Calculations on InKP2Te7 (#5) with GGA-PBEsol yield a density of 4.993 g/cm³, a mean distance to the nearest neighbour of 2.659 Å, a lattice constant a of 10.46 Å, a lattice constant b of 11.14 Å, a lattice constant c of 6.496 Å and a β of the conventional cell of 102.8 °.